InGaZnO4 (amorphous, low density, 5.53 g/cm³), Ga atom (bonded to 4 O; 2.61 Å from the defect) at interstitial H (charge -1; as a hydroxyl; nearest metals Zn at 2.4 Å, Ga at 2.4 Å, Ga at 2.5 Å, Ga at 2.6 Å and In at 2.7 Å) by LAK on r²SCAN geometries (remark: such values missed their lab check; a learned potential made the glass; metals trap two of the electrons, and in HSE06 such forms are almost never as stable as charge +1; includes a lasting rearrangement of the glass) => quadrupole coupling C_Q of ⁷¹Ga 16.9 MHz
a-InGaZnO (In:Ga:Zn = 2:3:1), Ga atom (bonded to 5 O; to 4 O without the defect; 3.64 Å from the defect) at an O vacancy holding one H (charge +1; as H on metal; the missing O was bonded to 1 In, 2 Ga and 1 Zn; nearest metals Ga at 2.0 Å, Ga at 2.2 Å, Zn at 2.2 Å, In at 2.6 Å and Ga at 2.9 Å) by LAK on r²SCAN geometries (remark: such values missed their lab check; a learned potential made the glass; includes a lasting rearrangement of the glass) => quadrupole coupling C_Q of ⁷¹Ga 18.0 MHz
a-InGaZnO (In:Ga:Zn = 1:3:6), Ga atom (bonded to 4 O; 2.48 Å from the defect) at an O vacancy holding two H (charge 0; as two H on metals; the missing O was bonded to 1 In, 1 Ga and 2 Zn; nearest metals Ga at 1.8 Å, Zn at 1.8 Å, Zn at 2.5 Å, In at 2.9 Å and Zn at 3.5 Å) by LAK on r²SCAN geometries (remark: such values missed their lab check; a learned potential made the glass; includes a lasting rearrangement of the glass; the sign means little, as η is near 1) => quadrupole coupling C_Q of ⁷¹Ga -17.0 MHz
a-InGaZnO (In:Ga:Zn = 2:1:2), Ga atom (bonded to 4 O; to 5 O without the defect; 2.14 Å from the defect) at an O vacancy holding one H (charge +1; as H on metal; the missing O was bonded to 1 In and 2 Ga; nearest metals Ga at 2.1 Å, Ga at 2.4 Å, In at 2.7 Å, Zn at 3.2 Å and Zn at 3.2 Å) by HSE06 on r²SCAN geometries (remark: such values missed their lab check; a learned potential made the glass) => quadrupole coupling C_Q of ⁷¹Ga 14.9 MHz
a-InGaZnO (In:Ga:Zn = 1:3:2), Ga atom (bonded to 4 O at 1.84 to 1.88 Å), melt-quench model no. 4, without defects by LAK on r²SCAN geometries (remark: such values missed their lab check; a learned potential made the glass) => quadrupole coupling C_Q of ⁷¹Ga -17.0 MHz
amorphous Ga2O3, Ga atom (bonded to 4 O; 3.48 Å from the defect) at interstitial H (charge -1; as a hydroxyl; nearest metals Ga at 2.5 Å, Ga at 2.5 Å, Ga at 2.6 Å, Ga at 2.7 Å and Ga at 2.7 Å) by HSE06 on r²SCAN geometries (remark: such values missed their lab check; a learned potential made the glass; metals trap two of the electrons, and in HSE06 such forms are almost never as stable as charge +1; includes a lasting rearrangement of the glass) => quadrupole coupling C_Q of ⁷¹Ga -24.1 MHz